DFT results

Compound; Symmetry; System; Theory; Remark; Result
Ni2Ti4As3; Amm2; -; r²SCAN; -; "electrons per atom (filled shells, Ti 3d) 3.1; band centre from the Fermi level (filled shells, Ti 3d) -2.00 eV; electrons per atom (filled shells, Ni 3d) 8.9; band centre from the Fermi level (filled shells, Ni 3d) -2.31 eV; electrons per atom (filled shells, As 4s) 1.5; band centre from the Fermi level (filled shells, As 4s) -12.51 eV"
BiGa3B4O12; R32; -; r2SCAN shifted to the HSE06 gap + SOC; -; "refractive index at long wavelengths 1.91; electronic permittivity 3.66; refractive index at 589 nm 1.95; birefringence at long wavelengths 0.077; birefringence at 589 nm 0.083; Abbe number 33"
Al2Se2S; I41md; -; r2SCAN+rVV10; -; "elastic constant (C11) 83.0 GPa; elastic constant (C12) 14.5 GPa; elastic constant (C13) 11.2 GPa; elastic constant (C33) 50.2 GPa; elastic constant (C44) 20.5 GPa; elastic constant (C66) 2.9 GPa"
Cs3PbPu2O9; Cm; -; r²SCAN; -; "effective density of valence states at 300 K 3.2e+20 per cm³; distance to the next valence band of its spin 0.25 eV; distance to the valence top of the other spin 0.34 eV"
BaB2S4; Cc; -; r2SCAN shifted to the HSE06 gap; -; "refractive index at 589 nm (at 47° from a) 2.18; refractive index at 589 nm (along b) 2.27; refractive index at 589 nm (at 27° from c) 2.30"
Hf6PtSn2; P-62m; -; r²SCAN; metallic, and in good metals electrons carry most of the heat; "bulk over shear modulus 2.08; longitudinal sound speed 4.09 km/s; transverse sound speed 2.21 km/s; mean sound speed 2.47 km/s; Debye temperature 265 K; minimum lattice thermal conductivity 0.62 W/(m K)"
Al4IrGd2Ge2; I4/mmm; -; r²SCAN; -; volume 19 Å³/atom
Y4RuZn3; Pmmm; -; r²SCAN; -; "nearest neighbours (Y–Ru) 2.92 Å; nearest neighbours (Y–Zn) 3.03 Å"
MgLi2SbS4; Imma; 121Sb nuclear gamma resonance (NGR) spectrum; r²SCAN; -; "isomer shift against InSb (Sb) -3.89 mm/s; quadrupole coupling (Sb) 3.91 mm/s; field gradient Vzz (Sb) -8.91 ×10²¹ V/m²; field gradient's asymmetry (Sb) 0.33"
AlTi4C2P; P-6m2; -; r²SCAN; -; volume 13 Å³/atom
Co3Ni2Ir2; C2/m; -; r²SCAN; -; "site moments (Ni) 0.83 μB; site moments (Ir) 0.51 μB"
MnNbTi3; C2/m; -; r²SCAN; -; states at the Fermi level 1.00 per eV per atom
Pd6RuNb2; C2/m; -; r²SCAN; -; "absorption of a small sphere in water (400 to 700 nm) 9.4 μm²/μm³; absorption of a small sphere in water (700 to 1350 nm) 3.5 μm²/μm³"
Ni3Y2; Cmce; -; r²SCAN; -; resistivity times mean free path along worst axis 23.1 ×10⁻¹⁶ Ω m²
PtLa2P2; P63/mmc; -; r²SCAN; -; calculated band gap 0.0 eV
Zr3Hf3GeSb2; P-62m; -; r²SCAN; -; formation energy -0.7 eV/atom